First-principles data

PBEsol run on Ga1 Mg1 Pd1 (P2_1/c) finished: formation energy per atom = -0.5 eV atom⁻¹